Calculated properties

[r2SCAN meta-GGA] Cu substituting for Ni at the Σ3 (111)[1-10] symmetric tilt grain boundary in CsCl-type NiAl, substituting for Ni 1.2 Å from the boundary plane, one solute atom per 0.57 nm² (remark: not checked against measurements): segregation energy from a substitutional site in bulk NiAl (negative if bound) = -0.21 eV